Crystal	Space group	Theory	Remark	Highest phonon wavenumber at q = 0 (without LO–TO splitting) [cm-1]
wurtzite cadmium(II) selenide	#186	DFT (LDA)	without LO-TO splitting	192